Formula & Space group & Theory & Remark & Energy of mixing from YbCu2 and GdCu2 in the Fd-3m structure [meV/atom] \\
\hline
YbGdCu$_{4}$ & I$\bar{4}$m2 & PBEsol+SOC & doubtful: the reference from which the result counts may be unsound & -7.795 \\
Yb$_{3}$GdCu$_{8}$ & P$\bar{4}$m2 & r2SCAN & doubtful: the reference from which the result counts may be unsound & 0.842 \\